Calculated properties

When Bi2Pt2O7 pyrochlore is calculated with HSE06 with spin-orbit coupling, the theoretical energy band gap is 1.83 eV.
We ran r²SCAN on NdNiGe3 [Cmmm, #65] (remark: 4f levels left out) and found that its theoretical energy band gap is 0.00 eV.
We ran DD-RSH-CAM with spin-orbit coupling on ZnH8C6O4 [P-1, #2] and found that its theoretical energy band gap is 9.72 eV.
When Sr5Ga6O14 [P21/c] is calculated with HSE, the theoretical energy band gap is 4.76 eV.